Simulation summary

Compound & Space group & Case & Method & Remark & Result \\
\hline
a-SiO2 (4.1 OH/nm²) & - & gain peak (mostly the symmetric C-H stretch of CH3 bonded to N) in the infrared difference spectrum (after less before, reacting groups only, field normal to the surface, 20 cm-1 line width) of the step O-H* + SiMe2(NMe2)2 → O-SiMe(NMe2)2* + CH4, in-plane cell area of 1.5 nm² & r²SCAN+rVV10 & such values missed their lab check in r2SCAN+rVV10; one small patch, and a learned potential made the glass; the product may have lower forms & band position (harmonic approximation) 2976 cm^-1 \\
Cu3Ge & Pmmn & slip by [100] on (010), between atomic planes 2.08 Å apart, axes b < c < a & RPBE on r²SCAN geometries & not checked against measurements & unstable stacking-fault energy, also relaxed sideways 332 mJ/m² \\
gaseous AlH2(tBu) & - & - & PBE0-D3(BJ) & - & d_Al-H (central atom-ligand bond) 1.592 Å; d_Al-C (central atom-ligand bond) 1.975 Å; q_IAO of the central Al 0.81 e; QTAIM atomic charge q(Al) at the central atom 2.23 e \\
tetragonal strontium titanate & I4/mcm, #140 & Al at the Ti position (AlTi), q = 0, S = 1/2, approximately C1 symmetry & r²SCAN on HSE06 geometries & this charge is never the stable one; some of the distortion may be the host's own & net spin magnetization summed over all Al sites -0.01 electrons; net spin magnetization summed over all O sites 1.08 electrons; net spin magnetization summed over all Sr sites -0.01 electrons; net spin magnetization summed over all Ti sites -0.06 electrons \\
adsorbed CHCCHCCCHCHO on Ru(10-11) & - & - & rev-vdW-DF2 & this method missed its lab check on binding energies & free energy of adsorption with harmonic vibrational contributions at 200 °C and 10 Pa -5.99 eV; free energy of adsorption with harmonic vibrational contributions at 300 °C and 10 Pa -5.63 eV; free energy of adsorption with harmonic vibrational contributions at 400 °C and 10 Pa -5.28 eV \\
a-InGaZnO4 (6.9 OH/nm²) & - & band of the O-H stretch of OH bonded to two Zn (the higher in wavenumber of 2 such; one mode per cell), in-plane cell area of 1.2 nm² & GGA-PBEsol & not checked against measurements; one small patch, and a learned potential made the glass; rough, from few k-points & in-plane infrared intensity Ix + Iy per cell 1.2 km/mol \\
a single Cu adatom on 4H-SiC(0001), with one H on each top Si atom & - & - & r²SCAN+rVV10 & - & shortest interatomic distance to H at the equilibrium adsorption site (lowest in energy) 1.85 Å; adatom height at the lowest-energy site, relative to the outermost atom of the clean surface 0.78 Å; atoms-in-molecules (AIM) charge at the lowest-energy site 0.08 e; size of the adatom's Hirshfeld spin moment at its lowest-energy binding site 0.60 μB \\
freestanding (-101)-oriented monoclinic ZrO2 (P21/c) thin film with a thickness of 8 cation layers & - & bare slab, in-plane cell relaxed, areas from the unrelaxed cell & r²SCAN+rVV10 & this method missed its lab check & cation layer 1–2 spacing change vs. bulk (layer 1 at surface, avg. of both sides) -13.1 %; cation layer 2–3 spacing change vs. bulk (layer 1 at surface, avg. of both sides) -5.4 %; cation layer 3–4 spacing change vs. bulk (layer 1 at surface, avg. of both sides) 0.9 %; cation layer 4–5 spacing change vs. bulk (layer 1 at surface, avg. of both sides) -3.9 % \\
freestanding (101)-oriented tetragonal HfO2 (P42/nmc) thin film with a thickness of 6 cation layers & - & indexed on a 3.6 × 3.6 × 5.2 Å cell, bare, doped with 1 La for Hf and 1 interstitial H per 45 Å² cell, dopants in the second cation layer & one-shot HSE06 on r²SCAN+rVV10 orbitals and geometries & not checked against measurements; the doped film is only metastable; the k-mesh can miss a band edge & vacuum level on the side nearer the dopants minus the valence band edge energy 7.77 eV; ionization energy at the surface far from the dopants 7.68 eV; electron affinity of the surface near the dopants 2.28 eV; χ (surface far from the dopants) 2.19 eV; theoretical band-gap energy (counting any surface states) 5.49 eV \\
amorphous Si3N4, surface groups: 4.3 NH2/nm² + 4.3 NH/nm² & - & reaction [CH3O3S]* + HfCp(NMe2)3 → NMe2* + [CH3O3S]Hf(C5H5)(NMe2)2 (HfCp(NMe2)3 = (cyclopentadienyl)tris(dimethylamido)hafnium) at a full inhibitor layer of methanesulfonic acid (bound by MeSO3H + NH2* → CH3SO3* + NH3; 3.4 per nm²), at a gas pressure of 10 Pa, in a 1.16 nm² simulation cell & transition-state theory on optB88-vdW//r²SCAN+rVV10 & not checked against measurements; from a constrained structure, not a true saddle; its edge-sharing tetrahedra may be unusually reactive; one patch of a glass that a learned potential made; the slab has a lower form; with estimated vibrations & log10 of the forward rate constant from the adsorbed state (s⁻¹) at 250 °C -29.5 \\
S-site H in free-standing 1T-HfS2 single layer & - & - & dielectric-dependent range-separated hybrid r²SCAN & - & stable charge state at midgap Fermi level 1 e; upper end of the range of stable charges 1 e; lowest stable charge state 0.00 e \\
gas-phase dissociation MoCl4(OEt)⁻ → MoCl4 + OEt⁻ & - & - & ωB97M-V//ωB97X-D3(BJ) & not checked against measurements & energy of dissociation at 0 K 4.39 eV \\
a stack of α-In2Se3 (fourfold side down), α-In2Se3 (fourfold side up) and α-In2Se3 (fourfold side down) (bottom to top) in AbBcA CaBbC AbBcA stacking & - & sites lettered from the bottom, anions in capitals & r²SCAN+rVV10 & not checked against measurements & fraction of the CBM probability density in layer 2 from the bottom 46 %; fraction of the CBM probability density in layer 3 from the bottom 42 % \\
otherwise Cl-covered Si(001)-2×1 & - & reaction B2H6(g) → BH3* + BH3(g) (dissociative adsorption) at the two atoms of one dimer (bare Si and bare Si), 2.36 nm² cell & HSE06-D3(BJ)//r²SCAN+rVV10 & not checked against measurements & energy of adsorption before reaction, with negative values for bound states -0.53 eV; overall reaction energy, from separated reactants to separated products -0.10 eV \\
a-In–Ga–Zn–O with cation ratio In:Ga:Zn = 1:3:2 & - & O atom (bonded to 2 Ga and 1 Zn; 3.64 Å from the defect) at interstitial H (charge +1; as a hydroxyl; nearest metals Zn at 2.4 Å, Ga at 2.4 Å, In at 2.7 Å, Zn at 3.1 Å and In at 3.1 Å) & r²SCAN & such values missed their lab check; a learned potential made the glass & ¹⁷O quadrupolar coupling constant C_Q 5.59 MHz; EFG tensor asymmetry 0.57 \\
AlN(10-10) with 1 ML NH2 atop surface Al and 1 ML H atop surface N (one per site) & - & band of the N-H stretch of hydrogen-bonded NH2 bonded to Al (one mode per cell) at the reacting site after the step N-H* + SiMe3(NMe2) → N-SiMe3* + HNMe2, in-plane cell area of 0.9 nm² & r²SCAN+rVV10 & the product may have lower forms; rough for a hydrogen-bonded group & fundamental frequency in the Morse oscillator model 3271 cm^-1 \\
pristine Ir(111) & - & surface Ir atom (bonded to 9 Ir, and to Zn of the adsorbate; level with the adsorbate-free surface's top heavy atom; one of 3 alike) beside reacted ZnEt2 (split into C2H5Zn (on Ir) and C2H5 (on Ir)), at a coverage of 0.98/nm² & r²SCAN on r²SCAN+rVV10 geometries & other products may be lower & ground-state QTAIM charge of Ir -0.19 e; net Bader charge of the core-ionized iridium atom, core-hole charge included -0.33 e \\
ScAuAl & P-62c & r2SCAN structure & PBEsol + Boltzmann transport with a constant mean free path & the same calculation in r2SCAN missed its lab check; so anisotropic that a polycrystal's value can lie far from the mean & ordinary low-field Hall coefficient RH for B ∥ a at 295 K (negative for electrons) 3.78 ×10⁻¹⁰ m³/C; ordinary Hall coefficient R0 in the low-field limit (T = 295 K, H ∥ c, negative for electrons) 26.9 ×10⁻¹⁰ m³/C; low-field ordinary Hall constant at 295 K, averaged over field directions (positive if hole-like) 11.5 ×10⁻¹⁰ m³/C \\
neutral N atom interacting with a neutral Ca atom in vacuum & - & vs. Ecm, classical scattering on the repulsive part of V(r), lowest state found & scalar-relativistic LDA & not checked against measurements; the basis may hold a barely bound electron too tightly & transport cross section at 300 eV 1.16 Å²; transport cross section at 1000 eV 0.508 Å²; transport cross section at 3000 eV 0.201 Å² \\
zinc-blende Si0.5Ge0.5 & - & silicon–germanium divacancy (VSi–VGe), an ordered alloy, charge -3, spin 1/2, about C1 symmetry, nucleus: Si with 3 Ge at 2.48 to 2.60 Å and 1 Si at 2.80 Å, 4.29 Å from the atom with the most spin & r²SCAN on HSE06 geometries & sensitive to the k-mesh; rough, as it's sensitive to the k-mesh; the isotropic part lacks core polarization & A_iso(²⁹Si) 32.1 MHz; axial spin-dipolar term b of the ²⁹Si A-tensor (A∥ = a_iso + 2b) -1.79 MHz \\
Ge(100)-(2×1):F with one F per dimer atom & - & etch step (*Ge)GeF3 + HF(g) → *GeH + GeF4(g) (HF breaking the last Ge-Ge back bond; once the site has reacted with 2 F2), simulation cell of 1.28 nm² & r²SCAN+rVV10 & - & Δμ⊥ per cell (initial surface → TS, outward positive) 0.05 e Å; charge q on the reacting F at the TS geometry by Hirshfeld partitioning -0.10 e; charge q on the reacting H at the TS geometry by Hirshfeld partitioning 0.05 e \\
wurtzite Al0.75Sc0.25N with Ga on 16.7% of the cation sites & - & (0001) film at +1% biaxial strain, one quasi-random Al28Sc12Ga8N48 cell & r²SCAN+rVV10 & this method missed its lab check & ε∞,⊥ 5.00; optical dielectric constant along the c-axis 5.21 \\
TaBr2(a) + H(a) → TaBr(a) + HBr(a) on an ε-TaN(10-11) slab terminated by N atoms & - & - & harmonic transition-state theory on rev-vdW-DF2 & this method missed its lab check on barriers; only an estimate, as no saddle converged & log10 of the forward rate constant in s⁻¹ at 200 °C, per site at unit coverages -18.4; log10 of the forward rate constant in s⁻¹ at 300 °C, per site at unit coverages -12.7; log10 of the forward rate constant in s⁻¹ at 400 °C, per site at unit coverages -8.7; 300 °C reverse rate constant per site at unit coverages, log10(k/s⁻¹) 6.8 \\
greenockite (cadmium sulfide) & - & Mo at the Cd position (MoCd), chemical potentials referenced to the elemental phases & HSE & a hybrid suits this metal reservoir poorly; not checked against measurements & formation energy (EF = Eg/2) 1.67 eV; most stable charge state with the Fermi level at midgap 2 e; charge-state +2 formation energy (EF at the VB maximum) -0.56 eV; charge-state +1 formation energy (EF at the VB maximum) 0.75 eV; charge-state 0 formation energy (EF at the VB maximum) 2.65 eV \\
clean (100) surface of TiN & - & reaction [C2H5O]* + MoCl5 → Cl* + [C2H5O]MoCl4 at a full inhibitor layer of ethanol (bound by EtOH → C2H5O* + ½ H2; 6.7 per nm²), A = 1.78 nm² per cell & rev-vdW-DF2//r²SCAN+rVV10 & not checked against measurements; from a constrained structure, not a true saddle & energy of the transition state with respect to the separated reactants 0.98 eV \\
freestanding Hf0.5Zr0.5O2 membrane with (111) faces and 3 cation layers, derived from the polar oIII polymorph (Pca2_1) & - & polarization along c, alternating Hf and Zr planes, 1×2 supercell, 1 O²⁻ moved from the negative to the positive surface per 91 Å² cell & HSE06 on r²SCAN+rVV10 geometries & this method missed its lab check; the k-mesh can miss a band edge & bulk-referenced IP on the positive side of the polarization 8.05 eV; bulk-based ionization potential (IP) of the negative polar face 7.86 eV \\
a-In–Ga–Zn–O with cation ratio In:Ga:Zn = 4:2:3 & - & O atom (bonded to 1 In, 1 Ga and 1 Zn at 1.82 to 2.11 Å), melt-quench model no. 6, without defects & r²SCAN & such values missed their lab check; a learned potential made the glass & ¹⁷O quadrupolar coupling constant C_Q 4.42 MHz; EFG tensor asymmetry 0.77 \\
tetragonal P4mm PbTiO3(001) ferroelectric capacitor with Pt(001) electrodes under short-circuit boundary conditions & - & 17 cation planes thick, ending in TiO2, fcc Pt strained to fit the film, abrupt single-domain model, with Zr in place of all the outermost cations at its top interface, polarized away from the top interface & LDA on r²SCAN+rVV10 geometries & not checked against measurements & electric field across the film thickness (negative when opposing the polarisation) -0.1 MV/cm \\
thermal atomic layer deposition of IrSi from sequential IrCl3 and SiH2I2 pulses on the silicon-terminated IrSi(011) surface (lattice parameters b < a < c) & - & doses: 10 Pa for 2 s then 100 Pa for 10 s, with 5 s purges & a mean-field microkinetic model on rev-vdW-DF2 (worse than guessing on published processes) & this model missed its lab check; growth from the precursor alone may be false; some by-products' volatility is assumed; saturation is unsure, as dense layers rebuild the surface; by-products leave only because the model's crowding weakens their binding; self-limited growth, off the film's composition; the amount may depend on the film's assumed reach; growth may be false, as a reactant would probably just condense & net Ir growth per cycle at 100 °C 8.2 atoms/nm²; net Si growth per cycle at 100 °C 14 atoms/nm²; net Ir growth per cycle at 200 °C 12 atoms/nm²; net Si growth per cycle at 200 °C 19 atoms/nm² \\
a-In–Ga–Zn–O with cation ratio In:Ga:Zn = 4:1:1 & - & Zn atom (bonded to 5 O at 2.00 to 2.16 Å), melt-quench model no. 3, without defects & r²SCAN with semicore states & such values missed their lab check; a learned potential made the glass & electric quadrupole interaction constant C_Q(⁶⁷Zn) 26.9 MHz \\
single-atom Cl adsorbate on the mixed Co+Si termination of CoSi2(110) & - & - & optB88-vdW//rev-vdW-DF2 & the same calculation in rev-vdW-DF2 missed its lab check on binding energies & free energy of adsorption with harmonic vibrational contributions at 200 °C and 10 Pa -2.34 eV; free energy of adsorption with harmonic vibrational contributions at 300 °C and 10 Pa -2.13 eV; free energy of adsorption with harmonic vibrational contributions at 400 °C and 10 Pa -1.93 eV \\
ordered In0.75Al0.25As & P-43m, #215 & Zn at the Al position (ZnAl), alloy with ordered site occupancies & HSE & - & nearest-neighbor Zn-As distance (charge state -1) 2.47 Å; magnitude of the Zn displacement from its lattice site for defect charge -1 0.01 Å \\